When nickel substituting for iron (4-fold site) in Ag3Co3Fe2 (P4mm) (12.5% Ni) is calculated with DFT (PBEsol), the a is 3.816 Å, the unit cell dimension c is 7.178 Å, the average of the 4 shortest interatomic distances from the doping site is 2.399 Å and the ΔV_atom/V_atom is -0.221 %.
When Hf2Ta3C5 (C2/m) is calculated with DFT (PBEsol), the a is 5.508 Å, the cell length b is 3.180 Å and the unit cell dimension c is 13.14 Å.
When Al4In2PAs5 (P3m1) is calculated with DFT (PBEsol), the a is 3.785 Å and the unit cell dimension c is 18.66 Å.
We ran DFT (r2SCAN) on aluminum substituting for germanium in zinc-blende GeC (F-43m) (1 in 16) and found that its a is 4.573 Å, its average of the 4 shortest interatomic distances from the doping site is 1.999 Å and its ΔV_atom/V_atom is 0.123 %.
When silicon substituting for arsenic in SC16 GaAs (1 in 16) is calculated with DFT (LDA), the a is 6.876 Å, the average of the 4 shortest interatomic distances from the doping site is 2.414 Å and the ΔV_atom/V_atom is -0.638 %.
We ran DFT (LDA) on silicon substituting for phosphorus (site 1 of 3) in a sheet of GeP (1 in 18) and found that its a is 3.602 Å, its cell length b is 21.03 Å, its thickness d from the bottommost to the topmost atom is 4.888 Å, its average of the 3 shortest interatomic distances from the doping site is 2.353 Å and its ΔA_atom/A_atom is 0.961 %.
When AlAg2Mg (Fm-3m) is calculated with DFT (PBE), the a is 6.519 Å, the mass density is 6.401 g/cm3, the average nearest-neighbor distance ⟨dNN⟩ is 2.823 Å and the shortest interatomic distance is 2.823 Å.
We ran DFT (PBEsol) on Ti2ZrN3 (P-3m1) and found that its a is 3.063 Å and its unit cell dimension c is 7.492 Å.